Computed values

Q: What does optB88-vdW give for a (11-20) thin film of BiZrHfSb (thickness ≈ 10 Å, Sn substituted for the outermost Bi)?
A: The E_vac − EF is 3.89 eV.

Task: estimate the DFT-HSE06 result for a (110)-oriented Al5Ni3PtIr surface (space group P4mm) (film 4.1 angstroms in thickness).
Answer: E_vac − EF 4.90 eV

Q: What does r2SCAN+SOC give for a (010)-oriented NbZr3Hf surface (space group P-1) (film 21.0 angstroms in thickness)?
A: The E_vac − EF is 3.74 eV.

Q: What does DFT-r2SCAN give for Sb replacing Bi (11-fold site) in a sheet of BiCu (1 of 16 replaced)?
A: The E_vac − EF is 3.85 eV.

Task: estimate the DFT-PBEsol result for the (110) surface of CdTe (space group P42/mnm) (8.4 Å film).
Answer: E_vac − EF 4.78 eV
Experiment gives CdTe (F-43m) a work function of 5.7 eV (p-type, approximate value).

Q: What does DFT-PBEsol give for a (10-10)-oriented Zn4Sc3Si2 surface (space group P-62m) (film 11.1 angstroms in thickness)?
A: The E_vac − EF is 3.40 eV.

Q: What does DFT-HSE06 give for a (010) thin film of Ag2FeLa5 (≈12-Å-thick layer with the outermost La substituted by Y, indices in the ordered crystal's lattice basis)?
A: The E_vac − EF is 3.05 eV.

Q: What does DFT-PBEsol give for a (110) thin film of RuTaZr (thickness ≈ 11 Å)?
A: The E_vac − EF is 4.10 eV.